First-principles data

With optB88-vdW//rev-vdW-DF2, we obtain for an adlayer of Al(CH3) on Al-terminated Al3Ta(110) (1.4 nm² cell) (remark: not checked against measurements; lies above a mixture of thinner and denser layers in rev-vdW-DF2) a mean formation energy per adsorbate (2.9 per nm², against Al(s), CH4(g) and H2(g)) of 0.26 eV and a mean formation energy per adsorbate (4.3 per nm², against Al(s), CH4(g) and H2(g)) of 0.14 eV. With r2SCAN-D4//ωB97X-D3(BJ), we obtain for the gas-phase dissociative ionization e⁻ + Si(vinyl)Cl2 → Si(vinyl)Cl + Cl⁺ + 2 e⁻ (remark: not checked against measurements) a thermochemical threshold energy at 0 K of 16.58 eV. Calculations on surface-bound (CH$_3$)$_3$CN on silicon-terminated tetragonal WSi$_2$(112) with rev-vdW-DF2 (remark: this method missed its lab check) yield a formation energy (against CH4(g), NH3(g) and H2(g)) of 1.74 eV. With DFT-PBEsol, we obtain for wurtzite GaN alloyed with In at 16.7% of the cation sites ((0001) film, +3% epitaxial strain, one Ga$_{40}$In$_8$N$_{48}$ SQS supercell) (remark: not checked against measurements) an electromechanical coupling kt² of 4.5 %.